Compound	Space group	Theory	Remark	me* [m0]
In2Ga3Al2P7	R3m	DFT (r2SCAN)	doubtful	0.16
InGa2BAs2P2	Cm	vdW-DF2	-	0.09
NaAlI4	I-4	DFT (r2SCAN)	doubtful	0.47
Cd3PbSn2S6	Pm	DFT (r2SCAN)	doubtful: the gap is so narrow that the bands may be inverted	0.31